Simulation summary

| Compound | Case | Theory | Remark | ⁴⁷Ti QCC [MHz] | η |
|---|---|---|---|---|---|
| monoclinic zirconium(IV) oxide | Ti<sub>Zr</sub>–Y<sub>Zr</sub> pair, charge 0, spin 1/2, about C1 symmetry, nucleus: Ti with 6 O at 1.85 to 2.14 Å, part of the defect, 2.85 Å from the atom with the most spin | HSE06 hybrid DFT | not checked against measurements; a lower, rearranged state exists | -14.1 | 0.86 |